1. tetragonal BaNb7O9 (space group P4/mmm): N12 DOS within ~0.4 eV of E_F 0.286 states/eV per atom
2. tetragonal Nb5Mo4Co (space group P4/mmm), (110)-oriented surface, 9.0 Å film: HSE06 hybrid DFT (remark: doubtful: it includes the strain energy of another functional's geometry) surface energy 2.2 J/m2
3. orthorhombic BaMgSnAs2 (space group Cmc2_1), (100)-oriented surface, 6.8 Å film: DFT (PBEsol) electron work function 3.5 eV
4. tetragonal YV2Al4 (space group I4/mmm), neutral yttrium monovacancy, 28-atom cell: r2SCAN meta-GGA DOS within ~0.4 eV of E_F 0.675 states/eV per atom
5. rhombohedral Na3MoO3F3 (space group R3): DFT-LDA ΔH_f -2.7 eV per atom
6. orthorhombic V3Ni5 (space group Pbam), neutral nickel monovacancy (site 1 of 3), 32-atom cell: SG4 DOS within ~0.4 eV of E_F 1.100 states/eV per atom
7. hexagonal ordered ScTe0.5Se0.5 (space group P-6m2), (11-20)-oriented surface, 7.7 Å film: HSE06 hybrid DFT (remark: doubtful: it includes the strain energy of another functional's geometry) surface energy 0.8 J/m2
8. tetragonal ordered Cd2Se0.5S0.5Po (space group I-4): DFT (PBEsol) v_t (polycrystal) 1.421 km s⁻¹, elastic-constant Debye temperature T_D 151.2 K
9. stannite-type Cu2HgGeS4, germanium-site lead, 1 in 4: HSE06 hybrid DFT computed largest energy gap near the Fermi level 0.661 eV, computed energy gap between occupied and unoccupied states 0.661 eV [expt.: undoped Cu2HgGeS4 (high-temperature orthorhombic, Pmn21): band gap 1.6 eV]
10. tetragonal BaAg6P2 (space group P4/mmm), neutral phosphorus monovacancy, 36-atom cell: HSE06 hybrid DFT DOS within ~0.4 eV of E_F 0.180 states/eV per atom
11. BaMo6Te6 (space group P-6), neutral Te vacancy (site 1 of 2), 26-atom cell, from the pure elements: DFT (PBEsol) formation energy 2.6 eV
12. cubic Y2IrNi (space group Fm-3m), yttrium-site hafnium, 1 in 16: DFT (PBEsol) DOS within ~0.4 eV of E_F 0.560 states/eV per atom
13. orthorhombic HfSe5 (space group Cmcm), neutral hafnium monovacancy, 36-atom cell: DFT-LDA (remark: doubtful) net spin magnetic moment per cell 0.001 Bohr magnetons, largest atomic spin magnetic moment 0.000 Bohr magnetons
14. Ti2Co6B (space group Fm-3m), Ru substituting for Co, 1 in 24: r2SCAN meta-GGA (remark: doubtful) ΔE_sub -0.2 eV
15. monoclinic ordered Mg0.4Zn0.6S0.8Se0.2 (space group Cm), neutral zinc monovacancy (next to 3 S and 1 Se), 30-atom cell: r2SCAN meta-GGA average displacement of first-nearest-neighbor atoms away from the defect site -0.071 Å, maximum change in position of a host atom 0.243 Å
16. rhombohedral Ca2IrRh3 (space group R-3m): MS-B86bl DOS within ~0.4 eV of E_F 0.985 states/eV per atom